Simulation summary

r2SCAN+rVV10 gives Ca3At4I2 (P-1) (remark: doubtful: it includes the strain energy of another functional's geometry) a mixing enthalpy with respect to P-3m1 CaAt2 and P-3m1 CaI2 of 0.999 meV atom⁻¹.

LDA (VWN) predicts that CuAg2Mg (I4/mmm, #139) (+2.4% (110) biaxial strain, out-of-plane dimension fixed) has a mean density of states in a window of roughly ±0.2 eV centred on EF of 0.304 states/eV per atom and a ⟨vF⟩ of 12.06 10⁵ m/s.

DFT-PBEsol predicts that RbSnP (P3m1) has a cell volume per atom of 30.7 Å^3/atom.

r2SCAN+SOC predicts that TaHfVC3 (P-3m1, #164) has a cell volume per atom of 10.8 Å^3/atom.

DFT (r2SCAN) predicts that BaMnWO6 (P312) (-1% uniaxial strain along [11-20]) has a net spin moment of 0.33 μ_B/atom.

AM05 predicts that RhTi2 (I4/mmm, #139) has a cell volume per atom of 14.8 Å^3/atom.

OFR2 gives RhPdCa2 (Fm-3m, #225) a mean density of states in a window of roughly ±0.2 eV centred on EF of 0.367 states/eV per atom.

PET-OMat-S (machine-learned potential) predicts that Sn2BeMgP2As2 (P1, #1) (+1% (001) biaxial strain) (remark: without LO-TO splitting) has a maximum zone-center phonon frequency (no LO-TO splitting) of 511 cm⁻¹.

AM05 gives HfFeNiSi2 (I-4m2) a mean density of states in a window of roughly ±0.2 eV centred on EF of 0.587 states/eV per atom.

optPBE-vdW predicts that Fe5Hf (F-43m, #216) (at 5 GPa) has a net spin moment of 1.68 μ_B/atom.

DFT-PBEsol gives In4HgSb4S (R3m, #160) (+1% strain applied along the [1-100] axis) (remark: without LO-TO splitting) a maximum zone-center phonon frequency (no LO-TO splitting) of 291 cm⁻¹.

hybrid DFT (HSE06) gives BiAgO2 (C2/m, #12) a ΔEf of -0.70 eV atom⁻¹.

r2SCAN0 gives OsRuFe2P8 (C2/m) (+1% uniaxial strain along [001]) a calculated minimum vertical band gap of 2.451 eV.

DFT-PBEsol predicts that Zr4NiGe (I422) has a B0 of 125 GPa.

DFT-PBEsol gives YAP (AlYO3) (-2.4% (001) biaxial strain, out-of-plane dimension fixed) an elastic strain energy of 17.66 meV atom⁻¹ and a ⟨σ∥⟩ (tension positive) of -12.24 GPa.

hybrid DFT (HSE06) gives PbNb2O6 (C2/m) a calculated band gap Eg of 3.71 eV.

BEEF-vdW gives InAg5Sb (P4/mmm, #123) a mean density of states in a window of roughly ±0.2 eV centred on EF of 0.343 states/eV per atom.

mBEEF predicts that RbCs2AsF6 (Fm-3m, #225) (+0.8% strain applied along the [110] axis) has a cell volume per atom of 21.6 Å^3/atom.

PET-OMAD-S (machine-learned potential) predicts that Zn2AuZr (P4/mmm, #123) has a lowest zone-center optical phonon frequency (negative if imaginary) of 87.21 cm⁻¹.

r2SCAN+rVV10 gives GeClBr (C2/m, #12) (at 2 GPa) a lowest zone-center optical phonon frequency (negative if imaginary) of 55.04 cm⁻¹.

DFT (r2SCAN) predicts that CoNi2Ga3 (P4/mmm) (at 2 GPa) has a lowest zone-center optical phonon frequency (negative if imaginary) of 111.9 cm⁻¹.

r2SCAN+rVV10 gives Sc2LaCs3S6 (Cm, #8) (remark: doubtful) a CBM effective mass of 0.70 m_e.

DFT-PBEsol predicts that LiZrRuSb (F-43m) has a cell volume per atom of 16.2 Å^3/atom.

SOGGA predicts that Ca3N2 (P-3m1, #164) (+1.2% (10-10) biaxial strain) has an elastic strain energy of 0.671 meV atom⁻¹ and a ⟨σ∥⟩ (tension positive) of 0.628 GPa.

DFT (r2SCAN) predicts that LN-type TiZnO3 (+3% (0001) biaxial strain, out-of-plane dimension fixed) has an elastic strain energy of 27.13 meV atom⁻¹ and a ⟨σ∥⟩ (tension positive) of 13.13 GPa.

r2SCAN+D3(BJ) gives 2H-WSe2 (P63/mmc) (-3% uniaxial strain along [0001], other dimensions held) a ⟨dNN⟩ of 2.527 Å, a minimum distance from W to its nearest neighbors of 2.527 Å and a longest center-to-vertex distance in the W coordination polyhedron of 2.527 Å.

DFT-PBEsol gives TaRh (P4/mmm) a C13 of 192.9 GPa, a C33 of 427.9 GPa, a C44 of 123.4 GPa, a direction-averaged ωp of 7.494 eV, an ab-plane unscreened plasma frequency of 7.428 eV and a Drude ħω_p (c-axis component) of 7.625 eV.

PET-MAD-S 1.6 (machine-learned potential) gives RbCsTe (F-43m, #216) a cell volume per atom of 55.8 Å^3/atom.

DFT (r2SCAN) predicts that SrLaBiS (R3m) has a cell volume per atom of 32.6 Å^3/atom.

hybrid DFT (HSE06) gives HgCu2LaSi (I4mm, #107) (in the unit cell of LaZn2HgSi) a calculated band gap Eg of 0.00 eV.

MACE-MPA-0 (machine-learned potential) gives Bi4MgO8 (P-1, #2) a lowest zone-center optical phonon frequency (negative if imaginary) of 46.46 cm⁻¹.

MACE-MPA-0 (machine-learned potential) predicts that Fe7Mn (Fm-3m, #225) (remark: without LO-TO splitting) has a maximum zone-center phonon frequency (no LO-TO splitting) of 158 cm⁻¹.